We ran DFT (r2SCAN) on K3Na2TiF9 (P-3m1) and found that its effective hole mass parallel to the ab plane is 4.8 m_0.

We ran r2SCAN+rVV10 on Y(NO₃)₃ (P2₁/c) and found that its c-axis hole mass mh,c is 8.2 m_0, its effective mass of holes in the b direction is 14 m_0 and its mh* (⊥ bc plane) is 34 m_0.

We ran r2SCAN+U on monoclinic CsCoPO₄ and found that its effective mass of holes in the b direction is 9.6 m_0.

We ran r2SCAN+U on La₂NiRhO₆ (P2₁/c) and found that its valence-band hole effective mass at an angle of 11° to the reciprocal axis a* is 12 m_0, its effective mass of holes in the b direction is 21 m_0 and its hole eff. mass (11° from c) is 36 m_0.